crystal	case	method	remark	result
AlN(0001) with every outermost Al atom capped, 75% by NH2 and 25% by NH3	reaction NH2* + EtOH → OEt* + NH3 (EtOH = ethanol), simulation cell cross-section 1.00 nm²	optB88-vdW//r2SCAN+rVV10	r2SCAN+rVV10 missed its lab check on barriers; an unconfirmed saddle; the polar slab has an unscreened field	Ea from the adsorbed state 2.90 eV; apparent activation energy relative to the separated reactants 2.39 eV
amorphous Al2O3 with 7.2 OH per nm²	reaction O-H* + Ru(EtCp)(NC4H4) → O-Ru(EtCp)* + pyrrole (Ru(EtCp)(NC4H4) = (ethylcyclopentadienyl)(pyrrolyl)ruthenium), 1.11 nm² cell	ωB97M-V//r2SCAN+rVV10	r2SCAN+rVV10 missed its lab check on barriers; a lower path may exist; one patch of a glass that a learned potential made; the slab has a lower form	Ea from the adsorbed state 2.05 eV; apparent activation energy relative to the separated reactants -0.04 eV
β-Si3N4(0001) with 6.0 OH and 6.0 NH per nm², carrying the product of Ru(dmbd)(CO)3 → Ru(dmbd)(CO)2* + CO	reaction Ru(dmbd)(CO)2* + H2 → Ru(dmbd)(CO)2(H2) (which leaves the surface), simulation cell cross-section 1.50 nm²	optB88-vdW//r2SCAN+rVV10	not checked against measurements; the saddle may be that of another motion; the slab has a lower form	Ea from the adsorbed state 0.48 eV; apparent activation energy relative to the separated reactants 0.37 eV
amorphous SiO2 with a free OH density of 1.4 nm⁻²	etch step (*O)3Si(OH) + H2O(g) → (*O)2Si(OH)2 + *OH (H2O breaking the Si-O back bond), four-coordinate Si site, Si-O = 1.62/1.64/1.64/1.66 Å in the initial state, 1.66 Å bond dissociates, 1.45 nm² periodic cell	HSE06-D3(BJ)//r2SCAN+rVV10 with a ωB97M-V cluster correction	r2SCAN+rVV10 missed its lab check on barriers; a higher saddle may lie on the way; one patch of a glass that a learned potential made; one site of one small amorphous model; other bonds change too; the surface is metastable, as it has a lower form	energy barrier from the adsorbed reactants to the transition state 1.10 eV; ETS (relative to separated reactants) 0.04 eV; Ea,rev 1.95 eV; overall activation energy (maximum energy increase from any state to any subsequent state) 1.13 eV
Cl-covered Si(001)-2×1, with one C atom just under the site	reaction GeH4(g) + Cl* → H* + GeH3Cl(g) (exchange with a surface group; the two bonds swap partners) at a surface Si atom, 2.36 nm² cell	ωB97M-V//r2SCAN+rVV10	not checked against measurements	activation barrier from the adsorbed state 1.62 eV; TS energy vs. separated reactants 1.44 eV; reverse barrier from the adsorbed products 1.49 eV; energetic span δE, max(Ej − Ei) with state j after state i, desorption included 1.62 eV
a-HfO2 (6.7 OH/nm²) after dissociative adsorption of MoCl5 into MoCl4* and Cl*	reaction MoCl4* + H2 → MoHCl3* + HCl, simulation cell cross-section 1.19 nm²	rev-vdW-DF2//r2SCAN+rVV10	not checked against measurements; one patch of a glass that a learned potential made	Ea from the adsorbed state 1.11 eV; apparent activation energy relative to the separated reactants 1.08 eV; reaction energy from the separated reactants to the adsorbed products 0.89 eV; ΔE, separated reactants → separated products 1.31 eV; reaction energy from the separated reactants to the separated products, with the surface annealed 1.14 eV; by-product desorption energy 0.42 eV
clean TiN(100) surface	reaction AlMe2(OiPr) → AlMe(OiPr)* + Me* (AlMe2(OiPr) = isopropoxodimethylaluminium), simulation cell cross-section 1.16 nm²	optB88-vdW//r2SCAN+rVV10	r2SCAN+rVV10 missed its lab check on barriers	Ea from the adsorbed state 1.96 eV; apparent activation energy relative to the separated reactants -0.69 eV
bare tungsten(110)	reaction C5H7O2* + H2O → Hacac + OH* at a full inhibitor layer of acetylacetone (enol) (bound by Hacac → C5H7O2* + ½ H2; 2.7 per nm²), simulation cell cross-section 1.48 nm²	rev-vdW-DF2//r2SCAN+rVV10	r2SCAN+rVV10 missed its lab check on layers' densities and losses	Ea from the adsorbed state 0.55 eV; apparent activation energy relative to the separated reactants 0.26 eV; reaction energy from the separated reactants to the adsorbed products 0.15 eV; ΔE, separated reactants → separated products 2.14 eV; reaction energy from the separated reactants to the separated products, with the surface annealed 1.63 eV; by-product desorption energy 1.99 eV
Cu2O(100) slab with 5.6 bridge-bonded OH per nm² (native Cu oxide model)	reaction O-H* + MoCl5 → O-MoCl4* + HCl at a full inhibitor layer of butylphosphonic acid (bound by BuPO3H2 + OH* → PC4H10O3* + H2O; 5.6 per nm²), less one molecule per cell,, simulation cell cross-section 1.43 nm²	HSE06-D3(BJ)//r2SCAN+rVV10	not checked against measurements; a higher saddle may lie on the way; a surface atom is drawn up, over an unknown barrier; an unconfirmed saddle; its electronic state is in doubt; the adsorbed precursor is ionized, so this holds only at about one per cell; the reference layer relaxed to a lower form	Ea from the adsorbed state 0.81 eV
fluorinated rutile GeO2(110), with 5.6 terminal F and 5.6 bridging F per nm²	etch step *GeF + *O + HF(g) + H2O(g) → *GeF-F + *O-H + H2O(g) (HF splitting its H-F bond over GeF and O, with H2O as the proton's relay), 1.07 nm² cell	RPBE//r2SCAN+rVV10	not checked against measurements; a higher saddle may lie on the way; other bonds change too; sensitive to the slab's thickness	intrinsic activation energy (relative to the adsorbed reactant) 1.23 eV; ETS relative to the separated reactants 0.96 eV; reverse barrier from an intermediate 0.29 eV; highest overall barrier between any state and a later state, with the desorption step counted 1.23 eV
dimerized Si(100)-(2×1) surface saturated with one H atom per dimer atom	reaction Si-H* + Ru(C6H6)(chd) → Si-Ru(C6H6)(chd·H)* (Ru(C6H6)(chd) = (benzene)(1,3-cyclohexadiene)ruthenium), simulation cell cross-section 1.18 nm²	r2SCAN+rVV10	this method missed its lab check on barriers; a lower path may exist	Ea from the adsorbed state 1.40 eV; apparent activation energy relative to the separated reactants 0.82 eV
amorphous Si2N2O network	reaction Si-O + H2O → Si-OH + H-O of one molecule with one Si-O bond, site selected as typical, Si–O distance 1.64 Å, first shell of 1 O and 3 N for the attacked Si and 2 Si for the leaving O, Si–O–Si = 114°	PBE0-D3(BJ) on r2SCAN+rVV10 geometries	barely checked against measurements; a learned potential made the glass; other bonds change too; probably about 0.2 eV too low, to judge by coupled cluster on molecules; includes the molecule's move from another atom, where it may react more easily; the attacked bond doesn't fully break	activation barrier ΔE‡ referenced to the molecule's most stable precursor state at the bond 2.16 eV
amorphous MgSiO3	reaction Si-O + NH3 → Si-NH2 + H-O of one molecule with one Si-O bond, at the bond with the lowest transition state found	rev-vdW-DF2 on r2SCAN+rVV10 geometries	barely checked against measurements; a learned potential made the glass; probably about 0.2 eV too low, to judge by coupled cluster on molecules; the search is unsure in glasses with a metal; the attacked bond doesn't fully break; a higher saddle may lie on the way; includes the molecule's move from another atom, where it may react more easily	activation barrier ΔE‡ referenced to the molecule's most stable precursor state at the bond 1.54 eV
(2×1) phase of H-covered Ge(001)	reaction H* + H* → H2(g) (recombinative desorption) at the two atoms of one dimer (Ge-H and Ge-H), periodic surface cell, 2.56 nm²	HSE06-D3(BJ)//r2SCAN+rVV10	r2SCAN+rVV10 missed its lab check on barriers	Ea 2.20 eV; reverse barrier from the adsorbed products 0.88 eV
H-covered Si(001)-2×1, with one Ga atom just under the site	reaction H* + H* → H2(g) (recombinative desorption) at neighbouring atoms of two dimers in one row (Si-H and Si-H), 2.36 nm² cell	RPBE//r2SCAN+rVV10	r2SCAN+rVV10 missed its lab check on barriers	Ea 1.91 eV; reverse barrier from the adsorbed products 0.53 eV
amorphous TiO2 with 4.1 OH per nm²	reaction Hf(NO3)4 → Hf(NO3)3* + NO3*, 1.46 nm² cell	HSE06-D3(BJ)//r2SCAN+rVV10	r2SCAN+rVV10 missed its lab check on barriers; a lower path may exist; one patch of a glass that a learned potential made	Ea from the adsorbed state 0.83 eV; apparent activation energy relative to the separated reactants -0.90 eV
otherwise H-covered Si(001) with a (2×1) reconstruction	reaction BH2* + H* → BH* + H2(g) (elimination from an adsorbed fragment; the group's H leaves with the other site's H) at the two atoms of one dimer (Ge-BH2 and Ge-H), periodic surface cell, 2.36 nm²	HSE06-D3(BJ)//r2SCAN+rVV10	not checked against measurements; other bonds change too; the surface rearranged as it relaxed	activation energy from the start of the reaction path 1.63 eV; reverse barrier from the adsorbed products 0.13 eV
otherwise clean Ge(001)-2×1 with one Sb atom as the first atom's dimer partner	reaction Cl* + H* → HCl(g) (recombinative desorption) at neighbouring atoms of two dimers in one row (Ge-Cl and Ge-H), periodic surface cell, 2.56 nm²	HSE06-D3(BJ)//r2SCAN+rVV10	r2SCAN+rVV10 missed its lab check on barriers; no saddle was found	Ea 2.01 eV
OH-terminated amorphous Ta2O5 (4.7 OH nm⁻²)	reaction C3H9OSi* + H2O → C3H10OSi + OH* at a full inhibitor layer of (dimethylamino)trimethylsilane (bound by SiMe3(NMe2) + H* → SiC3H9* + C2H7N; 3.9 per nm²), simulation cell cross-section 1.27 nm²	optB88-vdW//r2SCAN+rVV10	r2SCAN+rVV10 missed its lab check on layers' densities and losses; one patch of a glass that a learned potential made; the slab has a lower form	Ea from the adsorbed state 0.87 eV; apparent activation energy relative to the separated reactants 0.13 eV; reaction energy from the separated reactants to the adsorbed products -0.39 eV; ΔE, separated reactants → separated products 0.78 eV; by-product desorption energy 1.17 eV
wurtzite CoO(0001) with 5.7 bridging OH per nm² (a model of native cobalt oxide)	reaction Ru(EtCp)2 → C14H17Ru* + H* (by C-H scission, and then H2O leaves to the gas, taking the surface's OH with it; Ru(EtCp)2 = bis(ethylcyclopentadienyl)ruthenium), simulation cell cross-section 1.40 nm²	rev-vdW-DF2//r2SCAN+rVV10	r2SCAN+rVV10 missed its lab check on barriers; an approximate top, which may be no true saddle; other bonds change too; this method nearly closes the oxide's gap	Ea from the adsorbed state 0.78 eV; apparent activation energy relative to the separated reactants -0.01 eV
bare InP(110)	etch step *In + *PH2 + HCl(g) → *In-Cl + PH3(g) (HCl turning PH2 into PH3; once the site has reacted with 2 HCl), 1.47 nm² cell	RPBE//r2SCAN+rVV10	not checked against measurements; a higher saddle may lie on the way; the barrier may be largely the molecule's release from another site; the reference surface relaxed to a lower form	intrinsic activation energy (relative to the adsorbed reactant) 0.56 eV; ETS relative to the separated reactants 0.47 eV; reverse barrier from the adsorbed products 0.22 eV
H-terminated InN(0001)	reaction SiH4(g) + H* → SiH3* + H2(g) (exchange with a surface group; the molecule's Si atom gives one of its own H atoms to the leaving group, and takes the surface's) at a surface In atom, 3/4 ML H, 1.30 nm² supercell	ωB97M-V//r2SCAN+rVV10	not checked against measurements; the saddle covers only part of the step	activation barrier from the adsorbed state 1.30 eV; TS energy vs. separated reactants 0.75 eV; reverse barrier from the adsorbed products 1.29 eV